Computed values

HSE06 gives Rb2Na3CuAs2 (P6_3/mmc, #194) a calculated direct band gap of 0.83 eV and a calculated band gap including spin-orbit coupling of 0.76 eV.